1. Ge1 Si3 [P2/m], (100) biaxial strain, ε = -1.6%: SevenNet-0 (machine-learned potential) volume 21 Å³ per atom